AlGaB2P4 in P3m1, neutral B-on-P antisite (site 2 of 4), 32-atom cell by GGA-PBEsol → total magnetic moment per cell 0.099 Bohr magnetons, maximum local spin moment 0.018 Bohr magnetons
rock-salt TiN in Fm-3m, (110) surface, 4.5 Å film by PET-OMat-S (machine-learned potential) → E_surf 2.81 J/m2